| crystal | space group | method | remark | net spin moment [Bohr magnetons per atom] |
|---|---|---|---|---|
| BiO₁₉Ta₇ | P-6c2, No. 188 | r²SCANh | - | 0.0 |
| F₆MnPd₂ | C2/m, No. 12 | r²SCAN+U | the magnetic order is undecided | 0.0 |